Calculated properties

ThOTe in P4/nmm by HSE06+D3 -> mean lattice contribution to the thermal conductivity at 300 K with all elements monoisotopic (Boltzmann equation, HSE06) 9.04 W/mK